Calculated properties

formula & space group & system & functional & remark & result \\
\hline
ordered Mg0.75Zn0.25Ga & P-1 & V_Zn^×, 32-atom cell, μi = μi(pure element) & hybrid DFT (HSE06) & doubtful: it includes the strain energy of another functional's geometry & defect formation energy 0.32 eV \\
(010) SrBiO2Cl surface & P21/m & thickness t = 6.3 Å & hybrid DFT (HSE06) & - & electron affinity 1.50 eV \\
RbScO2 & - & (110) surface slab, roughly 10 angstroms thick, using the ordered phase's crystallographic axes & hybrid DFT (HSE06) & - & electron affinity 1.23 eV \\
Ti3Pd5 & P4/mmm & Pb_Ti (next to 10 Pd and 4 Ti), 1/12 substitution & BEEF-vdW & doubtful: it includes the strain energy of another functional's geometry & substitution energy 1.50 eV \\
V6FeIr & Pm-3 & N_i^×, 32-atom cell, μi = μi(pure element) & DFT-PBEsol & - & defect formation energy -0.26 eV \\
ZnMn2Te4 & I41/amd & - & BLYP & - & density of states within about 0.4 eV of the Fermi level 0.492 states/eV per atom; spin polarisation near the Fermi level 46.69 %; largest spin moment on one atom 4.000 μB \\
ordered W0.8Mo0.2S2 & R3m & I_S (site 5 of 10), 1/30 substitution & r2SCAN+D3(BJ)-ATM & - & substitution energy 2.19 eV \\
ordered Hf0.5Ti1.5Pt3 & Amm2 & - & optPBE-vdW & - & density of states within about 0.4 eV of the Fermi level 0.688 states/eV per atom \\